DFT results

| Crystal | System | Method | Remark | log10 of the backward rate constant in site⁻¹ s⁻¹ at 300 °C and unit coverages |
|---|---|---|---|---|
| elementary step acac* + CH3CH2OH* -> Hacac* + CH3CH2O* on the Mo(110) surface | Hacac: acetylacetone (enol), acac: acetylacetonate | harmonic transition-state theory on r2SCAN+rVV10//rev-vdW-DF2 | the same calculation in rev-vdW-DF2 missed its lab check on barriers | 8.0 |
| elementary step SiH3N(C(CH3)(NCH3))(CH3)* → SiH3* + Me-amd* on the (0001) surface of ruthenium | Me-amd: N,N'-dimethylacetamidinate | harmonic transition-state theory on rev-vdW-DF2 | this method missed its lab check on barriers; it probably has a faster way to split; only an estimate, as no saddle converged; a reactant or product has no intact minimum | 0.6 |